DFT results

Crystal & Symmetry & System & Functional & Remark & Result \\
\hline
an O vacancy near the interface of amorphous Al2O3 on amorphous SiO2 & - & 4.7 Å into the amorphous SiO2 from interface 1, at a site bonded to 2 Si & HSE06 hybrid DFT & one site in one model; a metastable level; a lower state of another sort isn't counted; this method missed its lab check; includes rebonding & energy of the vertical +1 → 0 charge transition level measured from the valence band edge of amorphous Al2O3 3.18 eV; E_rel (q: +1 → 0, after the vertical transition) 2.43 eV; energy of the vertical 0 → +1 charge transition level measured from the valence band edge of amorphous Al2O3 -0.21 eV; E_rel (q: 0 → +1, after the vertical transition) 0.96 eV; ΔQ between the relaxed geometries of charge states +1 and 0 3.8 amu^½ Å \\
O vacancy near the interface of a-Al2O3 on In2O3(001) in the bixbyite (Ia-3) structure & - & 2.4 Å into the bixbyite In2O3 from interface 1, total charge 0, reaction: the O vacancy + H2 → 2 H on its cations & r2SCAN+rVV10 & one path at one site in one model; the products have a lower arrangement; not checked against measurements & final-state energy on the reaction path, measured from the unreacted neutral site and isolated H2 0.45 eV \\
the reaction (CH3)3CN* + O* → CH3C(CH2)(CH3)N* + OH* on Mo(111) & - & - & rev-vdW-DF2 & this method missed its lab check & activation energy relative to the separately adsorbed reactants 1.02 eV \\
the gas-phase dissociation SbO → Sb + O & - & - & ωB97M-V//ωB97X-D3(BJ) & not checked against measurements & bond dissociation energy D_0 4.10 eV \\
intermediate in the aqueous cleavage of the Si-C bond of Si(OH)2F-CH2SiH3 (a cluster model of SiC or SiCO) by water & - & 3 further explicit waters, in pure water, associative path; at this point: adduct & ωB97M-V/SMD//B3LYP-D4 & - & Si-C WBO (bond to leaving group) 0.75; IAO net charge q(Si) of the central atom 1.81 e; partial charge on the leaving carbon from intrinsic atomic orbital analysis -1.11 e \\
cleavage of the Si–O bond in Si(OH)3-OH by aqueous HF & - & 1 further explicit water, etchant at 1 mol/L, an alternative to the lowest path found, associative path & ωB97M-V/C-PCM//B3LYP-D4 & this method missed its lab check & effective activation Gibbs energy at 25 °C (maximum rise above the lowest preceding minimum, reactants included) 88.3 kJ/mol \\
OH-terminated amorphous InGaZnO4 (6.9 OH nm⁻²) & - & reaction O-H* + HfCl4 → O-HfCl3* + HCl at a full inhibitor layer of aniline (bound by aniline + OH* → C6H6N* + H2O; 4.3 per nm²), 1.16 nm² periodic slab, gas held at 10 Pa & transition-state theory on rev-vdW-DF2//r2SCAN+rVV10 & not checked against measurements; from a constrained structure, not a true saddle; one patch of a glass that a learned potential made; the slab has a lower form; the top may be a constrained point on the way into the layer; with estimated vibrations & log10 k_fwd (k_fwd in s⁻¹, adsorbed reactant) at 250 °C -3.6 \\
gas-phase reaction Ta(NEtMe)5 → Ta(NHMe)(NEtMe)4 + C2H4 & - & - & PBE0-D3(BJ) & - & modulus of the imaginary harmonic frequency of the transition structure 721 1/cm; r‡(C···H), breaking 1.718 Å; r‡(N···C), breaking 1.546 Å; TS N-H bond distance (bond being made) 1.131 Å \\
Si–N bond-breaking reaction of SiF3-NHSiH3 (a cluster representing silicon nitride) with HF and acetic acid in water & - & associative reaction path, 1 M etchant as a preformed complex, 3 added explicit waters & ωB97M-V/SMD//B3LYP-D4 & this method missed its lab check; the change with temperature is unreliable; ωB97M-V's Si-N barriers are far below those from measured etch rates & effective activation Gibbs energy at 80 °C (maximum rise above the lowest preceding minimum, reactants included) 42.2 kJ/mol; log10 of the Eyring rate constant per bond (s⁻¹) at 80 °C and 1 M preassociated etchant 6.6 \\
hydroxylated monoclinic ZrO2(-111), with 4.5 bridging OH per nm² & - & reaction O-H* + O-Zr(C5H5)(NMe2)2* → (O)2Zr(C5H5)(NMe2)* + HNMe2 (later ligand exchange; following O-H* + ZrCp(NMe2)3 → O-Zr(C5H5)(NMe2)2* + HNMe2; the grafted Zr is bonded to two O of the surface), 1.33 nm² cell & ωB97M-V//r2SCAN+rVV10 & r2SCAN+rVV10 missed its lab check on barriers; a higher saddle may lie on the way; may be largely strain & activation energy 0.95 eV; reverse reaction barrier relative to the adsorbed product state 0.80 eV \\
Ru(0001), with a quarter layer of O in hcp hollows (2×2) & - & S atom (bonded to 2 H, and to Ru of the surface) of intact adsorbed H2S, coverage 0.99 per nm² & r2SCAN ΔSCF on r2SCAN+rVV10 geometries & not checked against measurements & S 2p3/2 BE shift from S with 2 bonded H neighbors in H2S vapor (WF of the adsorbate-free surface added) -1.23 eV; sulfur 2p3/2 chemical shift (initial-state part, relative to sulfur bonded to 2 H in H2S vapour, after adding the work function of the surface without adsorbates) 2.11 eV; relaxation contribution to the S 2p3/2 chemical shift relative to S bonded to 2 H in the free H2S molecule, after addition of the adsorbate-free substrate's work function -3.34 eV \\
reaction Ti(C6H6)2* → Ti(cyclo[CCHCHCHCHCH])(C6H6)* + H* on Si-terminated C54-TiSi2(111) precovered with 15.4 Si per nm² & - & A = 1.82 nm² & optB88-vdW//rev-vdW-DF2 & the same calculation in rev-vdW-DF2 missed its lab check on clean surfaces' barriers; the barrier may be too high, as the path starts above the reactants' lowest state; the layer is metastable; the barrier may be too low, as DFT didn't follow the whole path; it binds differently on the clean surface; the clean surface's cell may differ in width & TS energy shift, covered minus clean surface, gas-referenced -0.26 eV \\
antifluorite dirhodium phosphide & - & - & r2SCAN + spin-orbit coupling + Boltzmann transport & the same calculation in r2SCAN missed its lab check & phonon-limited electrical resistivity at 295 K 3.96 μΩ·cm; phonon-limited electrical resistivity at 373 K 5.17 μΩ·cm; phonon-limited electrical resistivity at 673 K 9.70 μΩ·cm \\
α-cristobalite SiO2(101) with 4.9 single silanols per nm² & - & surface O atom (bonded to H and Si, and to Hf of the adsorbate; level with the adsorbate-free surface's top heavy atom) beside the adsorbed product of the step Hf-O-H* + SiH(NMe2)3 → Hf-O-SiH(NMe2)2* + HNMe2 (earlier: HfCl4 binds at O-H and loses Cl as HCl, then H2O replaces the grafted group's Cl with OH, releasing HCl (three times)), coverage 0.61 per nm² & r2SCAN ΔSCF on r2SCAN+rVV10 geometries & its lab check passed, but had no case like this; the product may have lower forms & O 1s core-level binding energy (CLBE, from the surface's pre-adsorption vacuum level, aligned to one measured peak) 539.50 eV; XPS chemical shift of O 1s from the substrate component 1.53 eV; ΔBE_initial(O 1s) vs. substrate peak 1.36 eV; relaxation contribution to the O 1s chemical shift with respect to the substrate peak 0.17 eV \\
bare TiN(100) & - & reaction Ru(tmm)(CO)3 → Ru(tmm)(CO)2* + CO* (Ru(tmm)(CO)3 = tricarbonyl(trimethylenemethane)ruthenium) at a full inhibitor layer of thiophene (bound by thiophene → C4H3S* + ½ H2; 3.9 per nm²), 1.78 nm² cell & optB88-vdW//r2SCAN+rVV10 & not checked against measurements; other bonds change too & reaction energy with the products still adsorbed, referenced to the separated reactants 0.68 eV \\
dissociative ionization of gaseous CClBr3 into CBr3 + Cl⁺ + 2 e⁻ by electron impact & - & - & r2SCAN-D4//ωB97X-D3(BJ) & - & thermochemical reaction threshold ΔE(0 K) 15.75 eV \\
Ir & Fm-3m & P on Ir's site at the coherent twin boundary on (111) & r2SCAN meta-GGA & this method missed its lab check; a lower structure may be missing & Δγ per 1% of sites (dilute random solution estimate) -8.8 mJ/m² \\
gaseous LaO(OH)⁺ & - & doublet, cation of: hydroxooxolanthanum & ωB97X-D3(BJ) & - & ω_harm (mode 1 of 6, numbered by increasing wavenumber) 113 1/cm; ω_harm (mode 2 of 6, numbered by increasing wavenumber) 416 1/cm; ω_harm (mode 3 of 6, numbered by increasing wavenumber) 473 1/cm; ω_harm (mode 4 of 6, numbered by increasing wavenumber) 548 1/cm; ω_harm (mode 5 of 6, numbered by increasing wavenumber) 669 1/cm; ω_harm (mode 6 of 6, numbered by increasing wavenumber) 3912 1/cm \\
gaseous SnH2(OMe)2⁻ & - & doublet, anion of: dihydridodimethoxotin & ωB97X-D3(BJ) & - & center-to-ligand d_min(Sn–H) 1.733 Å; center-to-ligand d_max(Sn–H) 1.757 Å; Sn(center)–O(ligand) distance 2.129 Å; H–Sn–H angle 111 degrees; smallest H–Sn–O bond angle 91 degrees; maximum bond angle θ(H-Sn-O) 93 degrees \\
Cu–Pb pair (neutral atoms, isolated) & - & lowest electronic state found, head-on collision, vs. center-of-mass energy & scalar-relativistic LDA & not checked against measurements & closest-approach distance at 1000 eV 0.671 Å; closest-approach distance at 3000 eV 0.4946 Å \\
hexagonal rhenium & P63/mmc, #194 & vacancy-assisted Ni migration, substitutional on the Re site, paired with V_Re & optB86b-vdW on r2SCAN geometries & not checked against measurements & activation energy for migration within the (001) plane 1.85 eV; upper limit on the migration energy for diffusion in all three dimensions 1.92 eV; energy of the highest solute–vacancy exchange transition state above the lowest-energy solute–vacancy pair 1.85 eV; E_b(solute–vacancy), with E_b > 0 for attraction 0.09 eV \\
hydroxyl-terminated α-Al2O3(0001) (15.3 μ-OH/nm²) & - & band of the bend of OH bonded to two Al (the 2nd highest in wavenumber of 3 such; one mode per cell) at the reacting site before the step O-H* + HfCl4 → O-HfCl3* + HCl, simulation cell of 1.4 nm² & DFT (PBEsol) & such values missed their lab check in r2SCAN+rVV10; less sure, as it couples to atoms that were held & harmonic wavenumber 782 1/cm \\
Ti(CH2) adsorbed on Si-terminated TiSi(210) (axes b < c < a) & - & - & RPBE//rev-vdW-DF2 & the same calculation in rev-vdW-DF2 missed its lab check & formation energy with Ti(s), CH4(g) and H2(g) as reference states 1.91 eV \\
amorphous phase of In-Ga-Zn-O with 2:1:1 cation stoichiometry & - & In atom (bonded to 6 O at 2.04 to 2.34 Å), pristine structure from quench run 4 & r2SCAN with semicore states & such values missed their lab check, which had only other elements; a learned potential made the glass; the sign means little, as η is near 1 & ¹¹⁵In quadrupole coupling C_Q (eQV_zz/h) 169 MHz \\